At the PBEsol level, BeCdSSe (space group R3m, #160) shows a second-order elastic constant C13 of 45.05 GPa, a second-order elastic constant C33 of 144.0 GPa, a second-order elastic constant C44 of 24.23 GPa, a Voigt-Reuss-Hill Poisson ratio ν_VRH of 0.319, a polycrystalline longitudinal sound velocity of 4.699 km/s and a transverse elastic wave velocity in the polycrystal of 2.424 km/s.
At the LAK level, Pb2Si3C5 (space group P3m1, #156) (remark: doubtful: it includes the strain energy of another functional's geometry) shows a formation enthalpy of 0.73 eV atom⁻¹.
At the r²SCAN level, Cd6MgSeTe6 (space group Cm, #8) shows an electron band mass of 0.11 m_e.
According to LDA, Pt3Ir5Si8 (space group Cm, #8) (keeping the Pt3Ni5Si8 lattice) has a density of states N(E) averaged over approximately EF ± 0.4 eV of 0.202 states/eV per atom.
At the r²SCAN level, YAg4In (space group F-43m, #216) (remark: doubtful) shows a density of states N(E) averaged over approximately EF ± 0.2 eV of 0.056 states/eV per atom.
At the MEAM (force field) level, Co4NiAl5 (space group P4/m, #83) (ε_biax = -3.6% in the (001) plane) shows a strain-induced change in total energy of 26.54 meV/atom and a half-trace of the in-plane stress tensor (compression negative) of -10.05 GPa.
According to PBE, Rb3Au3Sb2 (space group R-3m, #166) (uniaxial strain ∥ [0001]: -1.5%) has a computed minimum direct band gap of 1.164 eV.
At the GFN1-xTB (tight binding) level, C2Ge5Si5 (space group P3m1, #156) shows an average volume per atom of 19.3 Å3/atom.
According to PET-MAD-S 1.6 (machine-learned potential), HfNbO4 (space group P-4m2, #115) (ε_biax = -1% in the (001) plane) has an average volume per atom of 10.6 Å3/atom.
Experiment gives unstrained GaN (zincblende, F-43m) a band gap of 3.3 eV (0 K). At the LDA level, zinc-blende GaN (space group F-43m) (+2.4% biaxial strain in the (110) plane, other dimensions held) shows a computed band-gap energy of 1.37 eV.
According to PBE+D3(BJ), Bi3Te2Se (space group P3m1, #156) (ε_biax = -1% in the (0001) plane) has a strain-induced change in total energy of 1.340 meV/atom and a half-trace of the in-plane stress tensor (compression negative) of -0.684 GPa.
According to PBE, SnSiGe2 (space group Pm) has a density of states N(E) averaged over approximately EF ± 0.4 eV of 0.062 states/eV per atom and a ΔE relative to the Pm ordered structure (56% unlike pairs) of 11.23 meV/atom.
At the PBE level, Ti5CN4 (space group Immm) (-2.4% uniaxial strain along [001]) shows an average volume per atom of 9.6 Å3/atom.
According to PBE0@PBE, B6N5As (space group R32) has a computed minimum direct band gap of 3.168 eV.
At the PBE level, W3Ge2Si4 (space group Cm, #8) (ε_biax = +2.25% in the (001) plane) shows an average volume per atom of 14.7 Å3/atom.
At the PBE level, La2NiIn5Ga5 (space group I-4m2) (+0.8% biaxial strain in the (001) plane) shows a cell length a of 4.648 Å, a unit cell dimension c of 28.96 Å, a crystallographic density Dx of 6.683 g/cm³, a mean nearest-neighbor separation of 2.775 Å, a shortest bond length from Ni to its first coordination sphere of 2.636 Å and a largest Ni–ligand distance in the first coordination shell of 2.638 Å.